With r²SCAN, we obtain for a Ga atom (bonded to 4 O; 2.99 Å from the defect) at an O vacancy (charge +2; the missing O was bonded to 2 In and 1 Ga; nearest metals In at 2.5 Å, Ga at 3.0 Å, In at 3.0 Å, Zn at 3.1 Å and In at 3.3 Å) in low-density amorphous InGaZnO4 (5.53 g/cm³) (remark: such values missed their lab check; a learned potential made the glass) a quadrupole coupling C_Q of ⁷¹Ga of -27.3 MHz and a field-gradient asymmetry η of 0.64.